Computed values

TS2 of the aqueous InCl2(H2O)-NHIn(OH)2(H2O) + F⁻ reaction (In–N cleavage, cluster model of InN), 3 further explicit waters, etchant at 1 mol/L, a path on which the metal first binds the new group; at this point: In-N breaks by ωB97M-V/SMD//B3LYP-D4 => Wiberg index of the scissile In–N bond to the leaving group 0.10, IAO charge on the central In atom 1.32 e, leaving-nitrogen IAO charge -1.03 e